First-principles data

| Formula | Symmetry | System | Method | Remark | Result |
|---|---|---|---|---|---|
| near-interface V_Ga for SiO2 on polar-face GaN | - | interface 1: Ga-polar GaN(0001) against SiO2, site 3.3 Å into GaN with 4 N neighbours | HISS | one site in one model; shallow levels aren't counted; the defect moves or rebonds away from this site; a broken-symmetry spin state | stable defect charge at E_F − E_V = 0, with E_V that of GaN 4 e; favored charge state under n-type-limit conditions, E_F = E_C of GaN -3 e |
| rutile SnO2 | P42/mnm | vanadium (V, which isn't a vacancy) on Sn's site, in its lowest form at each charge | HSE | not checked against measurements | relaxation volume in charge state +1 with the Fermi level at the valence band maximum -7.9 Å³; charge-state +1 relaxation volume, Fermi level pinned to the conduction band edge 0.9 Å³; linear strain dependence of the formation energy under in-plane biaxial tension on (001), defect charge +1, Fermi level pinned at the valence band edge 93 meV/%; dE^f/dε under [100] uniaxial tension, charge state +1, E_F = E_V 19 meV/% |
| a single Ti adatom on Mo(110) under 3% of biaxial tension | - | - | r2SCAN+rVV10 | not checked against measurements | surface migration energy by the hopping mechanism, easiest direction 0.366 eV |
| c-Si | - | Ge-Cu pair (Ge_Si–Cu_i), charge 0, spin 1/2, about C2v symmetry, nucleus: Si with 4 Si at 2.35 to 2.36 Å, 4.8 Å from the atom with the most spin, mean of 2 alike | r2SCAN on HSE06 geometries | probably depends on the cell's size | spin-up minus spin-down electron count in the atom's Voronoi cell 0.024 electrons |
| alpha-Al2O3 | R-3c | C-Zr pair (C_Al–Zr_Al), charge +1, spin 1/2, about C3 symmetry, nucleus: Zr with 6 O at 2.00 to 2.10 Å, part of the defect, 3.07 Å from the atom with the most spin | r2SCAN on HSE06 geometries | this charge is never the stable one; the isotropic part lacks core polarization; in a test radical the isotropic part was over 25% off the all-electron value | ⁹¹Zr dipolar hyperfine term T (A∥ = a_iso + 2T) -0.38 MHz |
| the aqueous cleavage of the Si-Si bond of SiH(SiH3)2-SiH3 (a cluster model of silicon) by HF2⁻ | - | 2 further explicit waters, etchant at 1 mol/L, associative path | r2SCAN-D4/SMD//B3LYP-D4 | this method missed its lab check | Gibbs energy change ΔG for forming the prereaction complex from the separated reactants at 25 °C 29.3 kJ mol⁻¹; first transition-state free energy referenced to the reactants at infinite separation (silicon–fluorine bond formation, 25 °C) 75.2 kJ mol⁻¹; ΔG(INT1, adduct) at 25 °C relative to separated reactants 69.5 kJ mol⁻¹; ΔG‡ of TS2 (Si–Si scission, 25 °C) measured from the separated reactants 108.8 kJ mol⁻¹; ΔG(IM2) relative to isolated reactants (bond cleaved, new group on central atom, T = 25 °C) 109.2 kJ mol⁻¹; free energy of the third activated complex (H transfer) relative to the sum of the individual reactant free energies at 25 °C 109.8 kJ mol⁻¹ |
| α-Ga2O3 (R-3c) containing 2.6×10²¹ cm⁻³ substitutional Sb on Ga sites (6.25% site fraction) | - | periodic charge-neutral doping, pristine r2SCAN lattice constants | r²SCAN | not checked against measurements | mean Δa/a_0 (free cell) 1.020 %; lattice strain Δc/c₀ at zero stress 0.259 %; relative change in lattice parameter perpendicular to c at zero stress 1.401 %; Δa/a per unit doping concentration 3.94 Å³; calculated energy gap change attributable purely to doping-induced lattice strain -0.358 eV |
| bare CoSi2(111), ending in a Si-Co-Si trilayer | - | ordered monolayer of the carboxylic acid C9H18O2 (R-COOH → RCOO* + ½ H2, R = octyl) | BEEF-vdW on rev-vdW-DF2 geometries | this kind of calculation missed its lab check; at one density or more, includes a rearrangement of the surface | most favourable monolayer density in terms of energy per molecule (of 3.28, 4.1 and 5.47) 4.10 molecules/nm² |
| H-terminated Si0.5Ge0.5(100)-(2×1) with one H per dimer atom | - | etch step (*Ge)2(*SiH)Ge• + CH3Cl(g) → (*Ge)2(*SiH)GeCl + CH3(g) (the dangling bond taking Cl from CH3Cl), 1.22 nm² surface cell | rev-vdW-DF2//r2SCAN+rVV10 | not checked against measurements; one random arrangement of the alloy | pre-reaction adsorption energy (negative = favorable) -0.25 eV; net energy change from isolated reactants to isolated products 0.10 eV; reaction energy before product desorption (relative to isolated reactants) 0.03 eV; desorption energy of the gas-phase product 0.07 eV |
| Ni_i in a-SiBCN:H (8% H) | - | in charge state +2, E_F = (E_VBM + E_CBM)/2, averaged over the most favourable site per cell | r²SCAN | not checked against measurements; the glass is a bond-switching model; the guest binds to a flaw of the glass in some cells; an electronic state is unsure; the glass settled further in some cells | solution energy relative to bulk Ni 1.10 eV; solution energy (atomic Ni reference) -3.49 eV |
| gadolinium substituting for gallium at the 180-degree domain wall on (21-30) in wurtzite GaN | - | IDB*-type boundary kinked every 2½ cells, advancing by displacement of its kinks, defect in the 0 charge state, 87 Å² of wall per defect | LDA on r2SCAN+rVV10 geometries | not checked against measurements | defect binding energy at the domain wall, where positive values favor binding 0.155 eV; abs(ΔE) between the two domains 0.000 eV |
| Ga/1T-PtSe2 monolayer (single adatom) | - | - | transition-state theory on rev-vdW-DF2 with r2SCAN+rVV10's prefactor | the same calculation in r2SCAN+rVV10 missed its lab check on barriers | hop frequency per pathway in the easiest direction at 25 °C 1e+09 s⁻¹; hop frequency per pathway in the easiest direction at 100 °C 4.8e+09 s⁻¹; hop frequency per pathway in the easiest direction at 250 °C 2.9e+10 s⁻¹; hop frequency per pathway in the easiest direction at 400 °C 7.8e+10 s⁻¹ |
| TS for inward diffusion of N at Ru(10-11) | - | 1.5 × 10¹⁴ N atoms/cm², between the preferred adsorption site and the preferred site up to 2.15 Å below the surface | rev-vdW-DF2 | - | vertical offset of N above the highest atoms of the clean substrate -0.29 Å; shortest N–Ru distance 1.81 Å; net charge on nitrogen (Bader partitioning) -0.89 e |
| amorphous InZnO_x (In/Zn = 1/1) | - | O atom (neighbours Zn at 1.99 Å (which has 4 O), Zn at 2.01 Å (3 O), In at 2.10 Å (4 O), Zn at 2.32 Å (4 O); 2.94 Å from the defect) at interstitial H (charge -1; as H on metal; nearest metals Zn at 1.6 Å, In at 2.0 Å, In at 2.7 Å, Zn at 2.7 Å and Zn at 2.8 Å) | LAK on r2SCAN geometries | such values missed their lab check; a learned potential made the glass; usually not the lowest form at this charge; includes a lasting rearrangement of the glass | oxygen-17 quadrupolar coupling C_Q 3.57 MHz; η_Q 0.33 |
| wurtzite GaN with Sr on 4.17% of the cation sites and Sn on 4.17% of the cation sites | - | stress-free, one quasi-random Ga44Sr2Sn2N48 cell, lowest unconstrained path found for polarization reversal in 48 formula units | r2SCAN+rVV10 | - | transition-state cell volume normalized per cation site 24.04 Å³; c/a at the transition state 1.638; calculated VBM–CBM gap (at the transition state) 1.5 eV |
| amorphous InZnO_x (In/Zn = 5/1) | - | Zn atom (bonded to 5 O; 3.15 Å from the defect) at an O vacancy (charge 0; the missing O was bonded to 2 In and 1 Zn; nearest metals In at 1.2 Å, In at 2.1 Å, Zn at 2.2 Å, Zn at 3.1 Å and In at 3.4 Å) | r²SCAN | such values missed their lab check; a learned potential made the glass; the sign means little, as η is near 1 | C_Q(⁶⁷Zn) -8.8 MHz; η_Q 0.94 |